First-principles data

According to r²SCAN, GaPO4 (space group P1) has a magnetization M of 0.00 μB/atom.

According to r2SCAN+rVV10, Mg2Fe2O5 (space group Cmcm) has a magnetization M of 0.00 μB/atom.